Calculated properties

Calculations on an F atom (bonded to Si of the surface) of reacted WF6 (split into F5W (on O) and F (on Si)) on dried amorphous SiO2, with strained, exposed Si and 1.4 free OH per nm² (coverage 0.69 per nm²) with r2SCAN ΔSCF on r2SCAN+rVV10 geometries (remark: not checked against measurements; one small patch, and a learned potential made the glass; the surface is metastable, as it has a lower form; other products may be lower) yield a core-level F 1s binding-energy shift (relative to F bonded to W in gaseous WF6) of -0.75 eV, an initial-state part of the F 1s shift (relative to F bonded to W in gaseous WF6) of -1.10 eV and a final-state (screening) part of the F 1s shift (relative to F bonded to W in gaseous WF6) of 0.35 eV. Calculations on an F atom (in C4F2; bonded to C; one of 2 alike) of reacted hexafluorobutadiene (split into C4F2 (on N and Ta) and 4 × F (on Ta)) on adsorbate-free cubic-phase TaN(100) with structural distortion (surface coverage 0.65 nm⁻²) with PBEsol ΔSCF on r2SCAN+rVV10 geometries (remark: not checked against measurements; the thin slab distorts; the surface is metastable, as it has a lower form; the slab is probably too thin, so it may be 0.4 eV off; other products may be lower) yield a core-level F 1s binding-energy shift (relative to F bonded to C in gaseous C4F6, 1.35 Å from its heavy neighbour, after adding the adsorbate-free surface's work function) of -3.75 eV. With r2SCAN ΔSCF on r2SCAN+rVV10 geometries, we obtain for an F atom (bonded to C; one of 5 alike) of intact adsorbed hexafluoroacetylacetone (enol) on a-HfO₂ (6.7 OH/nm²) (surface coverage 0.84 nm⁻²) (remark: not checked against measurements; one small patch, and a learned potential made the glass; at best metastable, as a reacted form is lower; a bond of the surface opens) a core-level F 1s binding-energy shift (relative to F bonded to C in gaseous Hhfac, 1.34 Å from its heavy neighbour) of -1.54 eV, an initial-state part of the F 1s shift (relative to F bonded to C in gaseous Hhfac, 1.34 Å from its heavy neighbour) of -0.43 eV and a final-state (screening) part of the F 1s shift (relative to F bonded to C in gaseous Hhfac, 1.34 Å from its heavy neighbour) of -1.11 eV. Calculations on the fluorine–germanium complex (Fᵢ–Ge_Zr) in monoclinic zirconium oxide (charge -1, on the O site with 3 Zr at 2.05 to 2.16 Å, atom: F with 3 Zr at 2.17 to 2.45 Å, 7 O at 2.39 to 2.77 Å and 1 Ge at 2.71 Å, part of the defect) with r2SCAN ΔSCF (remark: such values missed their lab check, which had only other elements) yield a core-level F 1s binding-energy shift (relative to F on O's site at charge +1) of -1.65 eV, an initial-state part of the F 1s shift (relative to F on O's site at charge +1) of -1.51 eV and a final-state (screening) part of the F 1s shift (relative to F on O's site at charge +1) of -0.14 eV. Calculations on the fluorine–fluorine complex (F_O–F_O) in rutile titania (P4₂/mnm) (charge +2, atom: F with 3 Ti at 2.11 Å and 3 O at 2.54 to 2.74 Å, part of the defect) with r2SCAN ΔSCF (remark: such values missed their lab check, which had only other elements) yield a core-level F 1s binding-energy shift (relative to F on O's site at charge +1) of -0.03 eV, an initial-state part of the F 1s shift (relative to F on O's site at charge +1) of -0.03 eV and a final-state (screening) part of the F 1s shift (relative to F on O's site at charge +1) of 0.00 eV. With r2SCAN ΔSCF on r2SCAN+rVV10 geometries, we obtain for an F atom (bonded to C; F-C 1.33 Å; one of 3 alike) of intact adsorbed hexafluoroacetylacetone (enol) on clean a-InGaZnO₄ slab (surface coverage 0.86 nm⁻²) (remark: not checked against measurements; one small patch, and a learned potential made the glass; at best metastable, as a reacted form is lower; a bond of the surface opens) a core-level F 1s binding-energy shift (relative to F bonded to C in gaseous Hhfac, 1.34 Å from its heavy neighbour) of -0.28 eV, an initial-state part of the F 1s shift (relative to F bonded to C in gaseous Hhfac, 1.34 Å from its heavy neighbour) of 0.50 eV and a final-state (screening) part of the F 1s shift (relative to F bonded to C in gaseous Hhfac, 1.34 Å from its heavy neighbour) of -0.78 eV. Calculations on a fluorine vacancy (V_F) in fluorite calcium difluoride (charge +1, atom: F with 4 Ca at 2.30 to 2.50 Å, 2.5 Å from the defect) with HSE06 ΔSCF on r2SCAN geometries (remark: such values missed their lab check, which had only other elements) yield a core-level F 1s binding-energy shift (relative to the perfect crystal) of 0.69 eV. Calculations on Ge on Si's site next to interstitial F in diamond cubic Si (Fd-3m) (charge -1, atom: F with 1 Si at 1.88 Å, part of the defect) with HSE06 ΔSCF on r2SCAN geometries (remark: such values missed their lab check, which had only other elements; one k-point can split like atoms by about 0.3 eV) yield a core-level F 1s binding-energy shift (relative to interstitial F at charge +1) of -4.67 eV. With r2SCAN ΔSCF on r2SCAN+rVV10 geometries, we obtain for an F atom (in a molecule with no bond to the surface; bonded to C; one of 6 alike) of intact adsorbed hexafluoroacetylacetone (enol) on surface-hydroxylated (0001) α-Al₂O₃ (areal density of bridging OH = 15.3 nm⁻²) (surface coverage 0.73 nm⁻²) (remark: not checked against measurements; at best metastable, as a reacted form is lower; less sure, as electrons probably drifted into a level that the hole pulls down) a core-level F 1s binding-energy shift (relative to F bonded to C in gaseous Hhfac, 1.34 Å from its heavy neighbour) of -1.13 eV and a final-state (screening) part of the F 1s shift (relative to F bonded to C in gaseous Hhfac, 1.34 Å from its heavy neighbour) of -0.83 eV. Calculations on an F atom (in F5W; bonded to W, and to Ru of the surface; F-W 1.97 Å, F-surface Ru 2.21 Å; one of 2 alike) of the adsorbed product of the step WF6 → WF5* + F* on pristine Ru(0001) (surface coverage 0.99 nm⁻²) with PBEsol ΔSCF on r2SCAN+rVV10 geometries (remark: not checked against measurements; the product may have lower forms) yield a core-level F 1s binding-energy shift (relative to F bonded to W in gaseous WF6, after adding the adsorbate-free surface's work function) of -3.67 eV. Calculations on the fluorine–germanium complex (Fᵢ–Ge_Ga) in wurtzite gallium(III) nitride (charge 0, atom: F with 1 Ge at 1.95 Å, 2 Ga at 1.99 Å and 6 N at 2.28 to 2.42 Å, part of the defect) with HSE06 ΔSCF on r2SCAN geometries (remark: such values missed their lab check, which had only other elements) yield a core-level F 1s binding-energy shift (relative to F on N's site at charge +2) of -2.87 eV. Calculations on an F atom (bonded to Ti of the surface) of reacted hexafluorobutadiene (split into C4F5 (on Ti) and F (on Ti)) on pristine TiN(100) (surface coverage 0.86 nm⁻²) with PBEsol ΔSCF on r2SCAN+rVV10 geometries (remark: not checked against measurements; other products may be lower) yield a core-level F 1s binding-energy shift (relative to F bonded to C in gaseous C4F6, 1.35 Å from its heavy neighbour, after adding the adsorbate-free surface's work function) of -6.92 eV. Calculations on an F atom (bonded to Rh of the surface; one of 2 alike) of reacted SF6 (split into F3S (on Rh) and 3 × F (on Rh)) on bare Rh(111) (coverage 1.01 per nm²) with r2SCAN ΔSCF on r2SCAN+rVV10 geometries (remark: not checked against measurements; other products may be lower) yield a core-level F 1s binding-energy shift (relative to F bonded to S in gaseous SF6, after adding the adsorbate-free surface's work function) of -6.90 eV, an initial-state part of the F 1s shift (relative to F bonded to S in gaseous SF6, after adding the adsorbate-free surface's work function) of -2.42 eV and a final-state (screening) part of the F 1s shift (relative to F bonded to S in gaseous SF6, after adding the adsorbate-free surface's work function) of -4.48 eV. Calculations on an F atom (bonded to Si of the surface) of reacted SiF4 (split into F3Si (on Si) and F (on Si)) on bare (010) surface of NiSi (space group Pnma, b < a and b < c) (surface coverage 0.89 nm⁻²) with RPBE ΔSCF on r2SCAN+rVV10 geometries (remark: not checked against measurements; the thin slab distorts; the surface is metastable, as it has a lower form; other products may be lower) yield a core-level F 1s binding-energy shift (relative to F bonded to Si in gaseous SiF4, after adding the adsorbate-free surface's work function) of -4.81 eV. Calculations on an F atom (in F5Mo; bonded to Mo) of reacted MoF6 (split into F5Mo (on Al and Ru) and F (on Al and Ru)) on pristine RuAl(110) (surface coverage 1.00 nm⁻²) with r2SCAN ΔSCF on r2SCAN+rVV10 geometries (remark: not checked against measurements; other products may be lower) yield a core-level F 1s binding-energy shift (relative to F bonded to Mo in gaseous MoF6, after adding the adsorbate-free surface's work function) of -4.19 eV, an initial-state part of the F 1s shift (relative to F bonded to Mo in gaseous MoF6, after adding the adsorbate-free surface's work function) of -1.62 eV and a final-state (screening) part of the F 1s shift (relative to F bonded to Mo in gaseous MoF6, after adding the adsorbate-free surface's work function) of -2.57 eV. With HSE06 ΔSCF on r2SCAN+rVV10 geometries, we obtain for an F atom (in F5H5HfN3W; bonded to W) of the adsorbed product of the step Hf-N-H* + WF6 → Hf-N-WF5* + HF (earlier: HfCl4 binds at N-H and loses Cl as HCl, then NH3 replaces the grafted group's Cl with NH2, releasing HCl (three times)) on (0001) face of beta-Si₃N₄ bearing 6.0 NH₂ and 6.0 NH species per square nanometre (surface coverage 0.67 nm⁻²) (remark: not checked against measurements; the product may have lower forms) a core-level F 1s binding-energy shift (relative to F bonded to W in gaseous WF6) of -5.90 eV. Calculations on an F atom (bonded to Mg of the surface; accepting an H bond from O) of reacted HF (split into F (on Mg) and H (on O)) on pristine MgO(100) (surface coverage 0.71 nm⁻²) with r2SCAN ΔSCF on r2SCAN+rVV10 geometries (remark: not checked against measurements; other products may be lower) yield a core-level F 1s binding-energy shift (relative to F bonded to H in gaseous HF) of -6.39 eV, an initial-state part of the F 1s shift (relative to F bonded to H in gaseous HF) of -3.51 eV and a final-state (screening) part of the F 1s shift (relative to F bonded to H in gaseous HF) of -2.88 eV. With r2SCAN ΔSCF, we obtain for F on O's site in α-quartz GeO2 (P3121) (charge -1, atom: F with 1 Ge at 1.88 Å, part of the defect) (remark: such values missed their lab check, which had only other elements) a core-level F 1s binding-energy shift (relative to F on O's site at charge +1) of -5.04 eV, an initial-state part of the F 1s shift (relative to F on O's site at charge +1) of -4.83 eV and a final-state (screening) part of the F 1s shift (relative to F on O's site at charge +1) of -0.21 eV. Calculations on an F atom (in F3Si; bonded to Si, and to W of the surface; one of 2 alike) of reacted SiF4 (split into F3Si (on W) and F (on W)) on pristine W(110) (surface coverage 0.88 nm⁻²) with r2SCAN ΔSCF on r2SCAN+rVV10 geometries (remark: not checked against measurements; other products may be lower) yield a core-level F 1s binding-energy shift (relative to F bonded to Si in gaseous SiF4, after adding the adsorbate-free surface's work function) of -3.85 eV, an initial-state part of the F 1s shift (relative to F bonded to Si in gaseous SiF4, after adding the adsorbate-free surface's work function) of -0.17 eV and a final-state (screening) part of the F 1s shift (relative to F bonded to Si in gaseous SiF4, after adding the adsorbate-free surface's work function) of -3.68 eV. With RPBE ΔSCF on r2SCAN+rVV10 geometries, we obtain for an F atom (in F3S; bonded to S; F-S 1.59 Å; one of 2 alike) of reacted SF6 (split into F3S (on Si) and 3 × F (on Ti)) on bare C54-TiSi2(001) (coverage 0.64 per nm²) (remark: not checked against measurements; the thin slab distorts; the surface is metastable, as it has a lower form; other products may be lower) a core-level F 1s binding-energy shift (relative to F bonded to S in gaseous SF6, after adding the adsorbate-free surface's work function) of -4.69 eV. With PBEsol ΔSCF on r2SCAN+rVV10 geometries, we obtain for an F atom (in FN; bonded to N) of reacted NF3 (split into FN (on Ir) and 2 × F (on Ir)) on bare Ir(111) (coverage 0.98 per nm²) (remark: not checked against measurements; other products may be lower) a core-level F 1s binding-energy shift (relative to F bonded to N in gaseous NF3, after adding the adsorbate-free surface's work function) of -4.99 eV. Calculations on an F atom (in C5HF6O2, which has no bond to the surface; bonded to C; one of 6 alike) of reacted hexafluoroacetylacetone (enol) (split into C5HF6O2 (with no bond to the surface) and H (on N)) on AlN(0001), with NH2 on three in four of the top Al atoms and NH3 on the rest (coverage 1.00 per nm²) with PBEsol ΔSCF on r2SCAN+rVV10 geometries (remark: not checked against measurements; the slab has an unscreened polarization field; other products may be lower) yield a core-level F 1s binding-energy shift (relative to F bonded to C in gaseous Hhfac, 1.34 Å from its heavy neighbour) of -2.64 eV. Calculations on an F atom (bonded to C, and to Mo of the surface; one of 3 alike) of intact adsorbed hexafluorobutadiene on Mo(110), with half a layer of O in threefold hollows (2×1) (coverage 0.89 per nm²) with RPBE ΔSCF on r2SCAN+rVV10 geometries (remark: not checked against measurements; a bond of the surface opens) yield a core-level F 1s binding-energy shift (relative to F bonded to C in gaseous C4F6, 1.31 Å from its heavy neighbour, after adding the adsorbate-free surface's work function) of -3.83 eV. Calculations on an F atom (in CF2; bonded to C; one of 2 alike) of reacted CF3 (split into CF2 (on Co and Si) and F (on Si)) on pristine CoSi₂(111) terminated by a complete Si–Co–Si triple layer (surface coverage 0.91 nm⁻²) with PBEsol ΔSCF on r2SCAN+rVV10 geometries (remark: not checked against measurements; other products may be lower) yield a core-level F 1s binding-energy shift (relative to F bonded to H in gaseous HF, after adding the adsorbate-free surface's work function) of -3.41 eV.